Rb3KZn2SnPb (space group #6) by LDA (remark: doubtful: it includes the strain energy of another functional's geometry) → energy of mixing from Rb3KZn2Pb2 and Rb3KZn2Sn2 in the Pm structure 0.296 meV/atom